r²SCAN+rVV10 with HSE06 band edges predicts that a missing H atom in CsOH·3H₂O (P2₁/c, #14) (4e position (0.35, 0.66, 0.41), grown under conditions most conducive to this defect) has a formation energy with the Fermi level at midgap of 0.62 eV.